hexagonal GaN, Rh_Ga, net spin 1 μB at charge +1 and 2 μB at charge 0
functional: DD-r2SCAN
generalized coordinate change ΔQ, charge states +1/0: 1.44 amu^½ Å
largest single-atom relaxation between charge states +1 and 0: 0.15 Å

gas-phase reaction YCp3(OMe2) → YCp3 + Me2O
functional: ωB97M-V//PBE0-D3(BJ)
remark: not checked against measurements
bond dissociation enthalpy, ΔH_298: 54.3 kJ mol⁻¹
Gibbs free energy change of the reaction at 298 K and 1 bar: 9 kJ mol⁻¹
Gibbs free energy change of the reaction at 500 K and 1 bar: -22 kJ mol⁻¹
Gibbs free energy change of the reaction at 700 K and 1 bar: -53 kJ mol⁻¹

Si0.5Ge0.5(100)-(2×1), with one H on each dimer atom, F atom (in F2Si; bonded to Si; one of 2 alike) of reacted SiF2 (inserted into a surface Ge-Si bond), coverage 0.82 per nm²
functional: r2SCAN on r2SCAN+rVV10 geometries
remark: one random arrangement of the alloy; other products may be lower
Bader charge on F in the ground state: -0.85 e
net Bader charge of the core-ionized fluorine atom, core-hole charge included: -0.04 e
Bader electrons gained by the adsorbate upon core-hole creation (overestimates the charge transfer): 0.79

gaseous LuMe2⁺, cation of: dimethyllutetium
functional: ωB97M-V//ωB97X-D3(BJ)
spin multiplicity of the ground state: 1

a-Si3N4 with 4.3 NH2/nm² and 4.3 NH/nm², reaction [CHO2]* + MoCl5 → Cl* + [CHO2]MoCl4 at a full inhibitor layer of HCOOH (bound by HCOOH + NH2* → CHO2* + NH3; 4.3 per nm²), 1.16 nm² cell
functional: r2SCAN+rVV10
remark: one patch of a glass that a learned potential made; the slab has a lower form
q_Bader of the reacting Si atom at the transition state: 3.09 e
q_Bader of the reacting O atom at the transition state: -1.25 e
q_Bader of the reacting Mo atom at the transition state: 2.16 e
q_Bader of the reacting Cl atom at the transition state: -0.57 e

Ru(10-10) (clean surface), butanethiol adsorbed, 0.92 nm² cell
functional: transition-state theory on r2SCAN+rVV10
remark: r2SCAN+rVV10's magnetism here may be an artefact
Arrhenius activation energy of molecular desorption at 250 °C: 2.25 eV
log10 of the pre-exponential for desorption of the adsorbed molecule without reaction, in s⁻¹, at 250 °C: 18.4
log10 of the molecular desorption rate constant in s⁻¹ at 150 °C: -8.5
log10 of the molecular desorption rate constant in s⁻¹ at 250 °C: -3.3
log10 of the molecular desorption rate constant in s⁻¹ at 350 °C: 0.1
log10 of the molecular desorption rate constant in s⁻¹ at 450 °C: 2.6

hydroxylated monoclinic ZrO2(-111) with 4.5×10¹⁴ cm⁻² bridging OH groups, reaction O-H* + SiH2(NEt2)2 → O-SiH2(NEt2)* + HNEt2 (first ligand exchange), 1.33 nm² cell
functional: rev-vdW-DF2//r2SCAN+rVV10
remark: not checked against measurements; the by-product is still bonded
E_rxn with the gaseous product still adsorbed, relative to the separated reactants: -1.19 eV
E_des of the gaseous product: 0.82 eV

gaseous Al(iPr)Cl2, name: dichloro(isopropyl)aluminium
functional: ωB97X-D3(BJ)
ZPE: 2.642 eV